DFT results

- P6/mmm AlB2(0001) on P63mc AlN(10-10): r2SCAN+rVV10 with HSE06 band edges (remark: this method failed a lab check: a barrier's change between two metals on one substrate) electron barrier 2.40 eV, hole barrier 3.24 eV
- Fm-3m Ag(100) on Fm-3m PaAs(100): r2SCAN+rVV10 work of separation 1.63 J/m², shortest distance across 3.09 Å, contact potential 1.02 eV
- C3KY (Pmmn): DFT-r2SCAN net magnetic moment 0.0 μB per atom
- Pnma SrSnO3(010) on Fm-3m MgO(100): r2SCAN+rVV10 work of separation 2.36 J/m², shortest distance across 2.07 Å, interface dipole 0.639 eV
- CuAlS2(110) grown on cubic LaAlO3(110): r2SCAN+rVV10 with HSE06 band edges valence offset (film less substrate) 2.74 eV, conduction offset (film less substrate) 1.01 eV
- AlNi4Th (Cmmm): DFT-r2SCAN volume 14 Å³ per atom
- Ta on GaP(001): r2SCAN with HSE06 band edges (remark: this method failed a lab check: a barrier's change between two contacts on one III–V crystal; this method failed a lab check: a barrier's change between two nitrides or other such compounds on Si or Ge) electron barrier 1.29 eV, hole barrier 0.942 eV
- KCl(110) on ErNiSb(110), lattice match 2: r2SCAN+rVV10 work of separation 1.01 J/m², shortest distance across 2.70 Å, interface dipole -2.32 eV
- Rb2Se(110) grown on CsPbCl3(110): r2SCAN+rVV10 with HSE06 band edges valence offset (film less substrate) 0.178 eV, conduction offset (film less substrate) 1.26 eV
- TiAlN2(001) [rock salt (100)]/NaF(100) Schottky contact: r2SCAN+rVV10 with HSE06 band edges (remark: this method failed a lab check: a barrier's change between two metals on one substrate) electron barrier 1.18 eV, hole barrier 7.66 eV
- GaN/AlN on Al0.3125Ga0.6875N(0001): HSE06+SOC (remark: this method failed a lab check: barrier for holes) hole barrier from the first layer into the second 0.602 eV [measured: the interface of GaN with AlN: valence band offset = 0.57 eV (GaN's edge is the higher, film, AlN/GaN order, SiC or Al2O3 substrate, XPS)]
- NdCd(110) on CdF2(110): r2SCAN+rVV10 shortest distance across 2.32 Å, interface dipole -0.343 eV